Task: estimate the optB88-vdW//r2SCAN+rVV10 result for the reaction O-H* + TaCl5 → O-TaCl4* + HCl at a full inhibitor layer of (dimethylamino)trimethylsilane (bound by SiMe3(NMe2) + H* → SiC3H9* + C2H7N; 0.7 per nm²) on methylated amorphous SiO2 (a model of SiOCH), with 2.8 Si-CH3 and 1.4 OH per nm² (1.45 nm² cell) (remark: not checked against measurements; one patch of a glass that a learned potential made; the slab may have a lower form).
Answer: transition-state energy (relative to the separated reactants) 1.32 eV, activation barrier (from the adsorbed state) 2.03 eV, shift of the transition-state energy by the inhibitor (inhibited less uninhibited surface, each at its best site) 1.76 eV, reaction energy (from the separated reactants to the adsorbed products) -0.35 eV and reaction energy (from the separated reactants to the separated products) -0.04 eV